Calculated properties

## RuAg (space group P4/mmm)
WC results
density of states within about 0.2 eV of the Fermi level: 1.363 states/eV per atom
mean Fermi velocity: 3.768 10⁵ m/s

## LiMgPtSb (space group F-43m)
HSE06 results
density of states within about 0.2 eV of the Fermi level: 0.090 states/eV per atom

## V5Pb (space group Cmmm)
HSE06 results
density of states within about 0.2 eV of the Fermi level: 0.543 states/eV per atom

## Nb2Ti2GeSi (space group P4mm)
WC results
density of states within about 0.2 eV of the Fermi level: 0.661 states/eV per atom

## BaAgAl<sub>6</sub> (space group P4/mmm)
r2SCAN-L results
density of states within about 0.2 eV of the Fermi level: 0.288 states/eV per atom

## merenskyite (PdTe<sub>2</sub>), under uniaxial strain of -1% in the [11-20] direction
rSCAN results
density of states within about 0.2 eV of the Fermi level: 0.461 states/eV per atom
mean Fermi velocity: 6.521 10⁵ m/s

## RuPtCuAl (space group Pmmm)
OFR2 results
density of states within about 0.2 eV of the Fermi level: 0.765 states/eV per atom
mean Fermi velocity: 3.119 10⁵ m/s

## Rh2FeSb (space group I4/mmm)
TASK results
density of states within about 0.2 eV of the Fermi level: 0.559 states/eV per atom
mean Fermi velocity: 3.982 10⁵ m/s
spin polarisation near the Fermi level: -50.36 %
largest spin moment on one atom: 3.376 μB

## Ga<sub>4</sub>Sb<sub>3</sub>As (space group P3m1)
PBEsol results
density of states within about 0.2 eV of the Fermi level: 0.036 states/eV per atom

## ZrV2C2 (space group Immm), on the lattice of ZrTa2C2
HSE06 results
density of states within about 0.2 eV of the Fermi level: 0.286 states/eV per atom

## V (space group P6/mmm)
MS2 results
density of states within about 0.2 eV of the Fermi level: 1.189 states/eV per atom
mean Fermi velocity: 3.389 10⁵ m/s

## YTi<sub>2</sub>N<sub>3</sub> (space group I4/mmm)
rev-vdW-DF2 results
density of states within about 0.2 eV of the Fermi level: 0.423 states/eV per atom

## ErRh2PtB (space group P4/mmm)
PBEsol results
density of states within about 0.2 eV of the Fermi level: 1.468 states/eV per atom
spin polarisation near the Fermi level: -86.93 %
largest spin moment on one atom: 2.722 μB

## CrB-type ZrSi
HSEsol results
density of states within about 0.2 eV of the Fermi level: 0.232 states/eV per atom
mean Fermi velocity: 5.762 10⁵ m/s

## VNbWC<sub>3</sub> (space group I4mm), +1.5% strain along the [100] axis, no transverse cell relaxation
PBEsol results
density of states within about 0.2 eV of the Fermi level: 0.485 states/eV per atom
energy relative to the unstrained cell: 4.116 meV/atom
uniaxial stress, positive in tension: 8.608 GPa

## NaCl-type InTe, under uniaxial strain of -2% in the [111] direction
N12 results
density of states within about 0.2 eV of the Fermi level: 0.483 states/eV per atom
mean Fermi velocity: 9.559 10⁵ m/s
energy relative to the unstrained cell: 1.512 meV/atom
uniaxial stress, positive in tension: -0.733 GPa

## Cu<sub>2</sub>In<sub>2</sub>B (space group Immm)
r2SCAN+SOC results
density of states within about 0.2 eV of the Fermi level: 0.341 states/eV per atom

## Ti4CoAg (space group P4/mmm)
r2SCAN+rVV10 results
density of states within about 0.2 eV of the Fermi level: 0.571 states/eV per atom
spin polarisation near the Fermi level: 6.93 %
largest spin moment on one atom: 1.159 μB

## TiTaB<sub>2</sub> (space group Amm2)
HSE06 results
density of states within about 0.2 eV of the Fermi level: 0.297 states/eV per atom
mean Fermi velocity: 6.040 10⁵ m/s
shear modulus (Hill average): 221.6 GPa
Young's modulus (Hill average): 521.2 GPa
Poisson's ratio (Hill average): 0.176
longitudinal speed of sound in a polycrystal: 7.646 km/s

## MgYPt<sub>2</sub> (space group Fm-3m)
vdW-DF-C09 results
density of states within about 0.2 eV of the Fermi level: 0.468 states/eV per atom
mean Fermi velocity: 7.652 10⁵ m/s

## LuMn<sub>2</sub>Si<sub>2</sub> (space group I4/mmm)
HSE06 results
density of states within about 0.2 eV of the Fermi level: 0.227 states/eV per atom
spin polarisation near the Fermi level: -25.96 %
largest spin moment on one atom: 3.915 μB

## WPtHg (space group P4/nmm)
vdW-DF3-opt1 results
density of states within about 0.2 eV of the Fermi level: 0.482 states/eV per atom

## NbWRuC3 (space group Cm)
r2SCAN results
density of states within about 0.2 eV of the Fermi level: 0.281 states/eV per atom
Drude plasma energy (mean over directions): 3.022 eV
resistivity times mean free path, ρλ (mean over directions): 21.59 10⁻¹⁶ Ω m²

## NiAu4Cu (space group P4/mmm)
HSE06 results
density of states within about 0.2 eV of the Fermi level: 0.302 states/eV per atom